Computed values

We ran r2SCAN+rVV10 on BiHgBr₅ [No. 15] and found that its Hg quadrupolar coupling magnitude is 247 MHz and its frequency of the uppermost Hg NQR line is 126 MHz.

When C₁₁H₅AuCl₂F₅N [No. 2] is calculated with r2SCAN+rVV10, the Au quadrupolar coupling magnitude is 239 MHz and the frequency of the uppermost Au NQR line is 134 MHz.

We ran DFT (r2SCAN) on Sr₃Ir₄Ge₄ [No. 217] and found that its Ir quadrupolar coupling magnitude is 85.7 MHz and its frequency of the uppermost Ir NQR line is 42.9 MHz.

When Y₂CuAu [No. 11] is calculated with DFT (r2SCAN), the Au quadrupolar coupling magnitude is 276 MHz and the frequency of the uppermost Au NQR line is 148 MHz.

We ran r2SCAN+rVV10 on C₂₈H₂₄HgN₂O₂S₂ [No. 2] and found that its Hg quadrupolar coupling magnitude is 659 MHz and its frequency of the uppermost Hg NQR line is 334 MHz.

When CuAuZn₃ [No. 63] is calculated with DFT (r2SCAN), the Au quadrupolar coupling magnitude is 46.3 MHz and the frequency of the uppermost Au NQR line is 23.1 MHz.

When MnAu₂Zn₅ [No. 139] is calculated with DFT (r2SCAN), the Au quadrupolar coupling magnitude is 85.6 MHz and the frequency of the uppermost Au NQR line is 42.8 MHz.

When Cu₂HgSiSe₃S [No. 8] is calculated with DFT (r2SCAN), the Hg quadrupolar coupling magnitude is 140 MHz and the frequency of the uppermost Hg NQR line is 72.4 MHz.

When NiAuF [No. 31] is calculated with DFT (r2SCAN), the Au quadrupolar coupling magnitude is 311 MHz and the frequency of the uppermost Au NQR line is 157 MHz.

We ran DFT (r2SCAN) on Mg2IrAl3 [R-3m] and found that its Ir quadrupolar coupling magnitude is 119 MHz and its frequency of the uppermost Ir NQR line is 59.3 MHz.

When BaAuSi [No. 187] is calculated with DFT (r2SCAN), the Au quadrupolar coupling magnitude is 390 MHz and the frequency of the uppermost Au NQR line is 195 MHz.

When La2RuAu [Amm2] is calculated with DFT (r2SCAN), the Au quadrupolar coupling magnitude is 273 MHz and the frequency of the uppermost Au NQR line is 142 MHz.

We ran DFT (r2SCAN) on Zr₂MnIn [No. 51] and found that its Mn quadrupolar coupling magnitude is 41.1 MHz, its frequency of the uppermost Mn NQR line is 12.3 MHz, its EFG V_zz (In) is -4.61 ×10²¹ V/m², its electric field gradient asymmetry η at the indium nucleus is 0.91, its In quadrupolar coupling magnitude is 86.0 MHz and its frequency of the uppermost In NQR line is 13.3 MHz.

We ran DFT (r2SCAN) on BaSrGa [C2/m] and found that its Sr quadrupolar coupling magnitude is 10.3 MHz, its frequency of the uppermost Sr NQR line is 1.68 MHz, its EFG V_zz (Ga) is -2.10 ×10²¹ V/m², its electric field gradient asymmetry η at the gallium nucleus is 0.13, its Ga quadrupolar coupling magnitude is 8.70 MHz and its frequency of the uppermost Ga NQR line is 4.36 MHz.

When La₂Ir₂In [No. 127] is calculated with DFT (r2SCAN), the Ir quadrupolar coupling magnitude is 374 MHz and the frequency of the uppermost Ir NQR line is 195 MHz.

We ran DFT (r2SCAN) on RbAu4Ga4 [I4/m] and found that its Au quadrupolar coupling magnitude is 451 MHz and its frequency of the uppermost Au NQR line is 226 MHz.

We ran DFT (r2SCAN) on Nb₂AuAl₃ [No. 194] and found that its Au quadrupolar coupling magnitude is 55.6 MHz and its frequency of the uppermost Au NQR line is 27.8 MHz.

When BaAu₄Bi₂ [No. 139] is calculated with r2SCAN+rVV10, the Au quadrupolar coupling magnitude is 114 MHz and the frequency of the uppermost Au NQR line is 57.1 MHz.

When CaIrSn₃ [No. 107] is calculated with DFT (r2SCAN), the Ir quadrupolar coupling magnitude is 3.52 MHz and the frequency of the uppermost Ir NQR line is 1.76 MHz.

When K₂AuBr₇ [No. 139] is calculated with r2SCAN+rVV10, the Au quadrupolar coupling magnitude is 72.3 MHz and the frequency of the uppermost Au NQR line is 36.2 MHz.

When Ge2IrTe2Se2 [C2/m] is calculated with r2SCAN+rVV10, the Ir quadrupolar coupling magnitude is 175 MHz and the frequency of the uppermost Ir NQR line is 88.9 MHz.

When BaAuGa₃ [No. 63] is calculated with DFT (r2SCAN), the Au quadrupolar coupling magnitude is 200 MHz and the frequency of the uppermost Au NQR line is 101 MHz.

We ran DFT (r2SCAN) on Ba₂IrPd₃Sb₄ [No. 115] and found that its Ir quadrupolar coupling magnitude is 44.1 MHz and its frequency of the uppermost Ir NQR line is 22.1 MHz.

We ran DFT (r2SCAN) on Rb₃NaHg₂H₈ [No. 164] and found that its Hg quadrupolar coupling magnitude is 203 MHz and its frequency of the uppermost Hg NQR line is 102 MHz.

When CuAuF₆ [No. 14] is calculated with r2SCAN+U, the Au quadrupolar coupling magnitude is 219 MHz and the frequency of the uppermost Au NQR line is 110 MHz.

When CuAu [No. 51] is calculated with DFT (r2SCAN), the Au quadrupolar coupling magnitude is 89.9 MHz and the frequency of the uppermost Au NQR line is 45.0 MHz.

We ran DFT (r2SCAN) on CuAuSn₃ [No. 2] and found that its Au quadrupolar coupling magnitude is 80.8 MHz and its frequency of the uppermost Au NQR line is 40.8 MHz.

When Na₃Ca₂OsO₆ [No. 12] is calculated with DFT (r2SCAN), the Os quadrupolar coupling magnitude is 79.3 MHz and the frequency of the uppermost Os NQR line is 39.7 MHz.

We ran DFT (r2SCAN) on Ta2AuAl3 [P63/mmc] and found that its Au quadrupolar coupling magnitude is 76.9 MHz, its frequency of the uppermost Au NQR line is 38.5 MHz and its electric field gradient asymmetry η at the aluminum nucleus is 0.36.

When Zr5VAu2 [P-4m2] is calculated with DFT (r2SCAN), the Au quadrupolar coupling magnitude is 28.2 MHz and the frequency of the uppermost Au NQR line is 14.3 MHz.

When LaIrAsO [P4/nmm] is calculated with DFT (r2SCAN), the Ir quadrupolar coupling magnitude is 57.1 MHz and the frequency of the uppermost Ir NQR line is 28.6 MHz.

We ran DFT (r2SCAN) on Ba8MgAu2 [C2/m] and found that its Au quadrupolar coupling magnitude is 249 MHz and its frequency of the uppermost Au NQR line is 125 MHz.